## Ca3InZn2 in Cmmm
r2SCAN results
width of hyperbolic range: 0.00 eV
mean interband ε2 from 800 to 2500 nm: 16

## Bi2O4PoSe in P4/mmm
r2SCAN shifted to the HSE06 gap with spin–orbit coupling results
refractive index at 589 nm (across c): 4.17
refractive index at 589 nm (along c): 3.80